r2SCAN+rVV10 run on Q³ α-cristobalite SiO2(101) surface (4.9 SiOH nm⁻²), band of the O-H stretch of OH bonded to Si (one mode per cell) at the reacting site after the step O-HfBr3* + H → O-HfBr2* + HBr (earlier: HfBr4 binds at O-H and loses Br as HBr), in-plane cell area of 1.6 nm² (remark: not checked against measurements; the product may have lower forms) finished: IR band intensity per simulation cell (electric field along the surface normal) = 45 km/mol